Within SevenNet-0 (machine-learned potential), AgIn2Sn2 [I4mm, no. 107] ((001) in-plane biaxial strain of -2.25%, no out-of-plane cell relaxation) is found to have a strain energy of 7.945 meV per atom and a mean in-plane stress σ∥ (positive = tensile) of -2.343 GPa.